* hexagonal Y2ScCu15 (#191), spin-orbit: if heavy: DFT (r2SCAN) phonon-limited resistivity at 300 K along the best direction 6.82 μΩ cm, ratio of the highest to the lowest resistivity by direction 2.49, phonon-limited resistivity at 77 K by Ziman's formula in r2SCAN, with any correction for spin-orbit coupling 2.01 μΩ cm, rise of the phonon-limited resistivity with temperature at 300 K in r2SCAN, with any correction for spin-orbit coupling 0.355 % per K, Drude lifetime of the electrons at 300 K in r2SCAN, with any correction for spin-orbit coupling 13.6 fs, plasma energy in r2SCAN, with any correction for spin-orbit coupling 5.64 eV
* tetragonal Hf2CuGa5 (#123): DFT (r2SCAN) phonon-limited resistivity at 300 K along the best direction 10.57 μΩ cm, ratio of the highest to the lowest resistivity by direction 1.04, phonon-limited resistivity at 77 K by Ziman's formula in r2SCAN 1.86 μΩ cm, rise of the phonon-limited resistivity with temperature at 300 K in r2SCAN 0.355 % per K, Drude lifetime of the electrons at 300 K in r2SCAN 12.9 fs, plasma energy in r2SCAN 5.92 eV
* tetragonal NiZnAl4 (#123), spin-orbit: if heavy: DFT (r2SCAN) phonon-limited resistivity at 300 K along the best direction 5.17 μΩ cm, ratio of the highest to the lowest resistivity by direction 1.34, phonon-limited resistivity at 77 K by Ziman's formula in r2SCAN, with any correction for spin-orbit coupling 0.56 μΩ cm, rise of the phonon-limited resistivity with temperature at 300 K in r2SCAN, with any correction for spin-orbit coupling 0.399 % per K, Drude lifetime of the electrons at 300 K in r2SCAN, with any correction for spin-orbit coupling 16.8 fs, plasma energy in r2SCAN, with any correction for spin-orbit coupling 7.17 eV
* tetragonal Sc4AsSe3 (#139): DFT-PBEsol phonon-limited resistivity at 300 K along the best direction 21.87 μΩ cm, ratio of the highest to the lowest resistivity by direction 2.15, phonon-limited resistivity at 77 K by Ziman's formula 3.89 μΩ cm, rise of the phonon-limited resistivity with temperature at 300 K 0.365 % per K, Drude lifetime of the electrons at 300 K 8.2 fs, plasma energy in PBEsol 4.75 eV
* AlB2-type TiB2 (P6/mmm): DFT (r2SCAN) phonon-limited resistivity at 300 K along the best direction 6.21 μΩ cm
* tetragonal ZrIn2 (#141): DFT (r2SCAN) phonon-limited resistivity at 300 K along the best direction 21.88 μΩ cm, ratio of the highest to the lowest resistivity by direction 1.32, phonon-limited resistivity at 77 K by Ziman's formula in r2SCAN 4.17 μΩ cm, rise of the phonon-limited resistivity with temperature at 300 K in r2SCAN 0.354 % per K, Drude lifetime of the electrons at 300 K in r2SCAN 16.6 fs, plasma energy in r2SCAN 3.52 eV
* trigonal Zr2CH2 (#164): DFT-PBEsol phonon-limited resistivity at 300 K along the best direction 7.17 μΩ cm, ratio of the highest to the lowest resistivity by direction 1.05, phonon-limited resistivity at 77 K by Ziman's formula 0.55 μΩ cm, rise of the phonon-limited resistivity with temperature at 300 K 0.480 % per K, Drude lifetime of the electrons at 300 K 37.4 fs, plasma energy in PBEsol 4.24 eV
* Tb2ScNi6Al9 (P6/mmm): DFT (r2SCAN) phonon-limited resistivity at 300 K along the best direction 12.98 μΩ cm, ratio of the highest to the lowest resistivity by direction 2.49, phonon-limited resistivity at 77 K by Ziman's formula in r2SCAN 3.20 μΩ cm, rise of the phonon-limited resistivity with temperature at 300 K in r2SCAN 0.373 % per K, Drude lifetime of the electrons at 300 K in r2SCAN 13.9 fs, plasma energy in r2SCAN 4.03 eV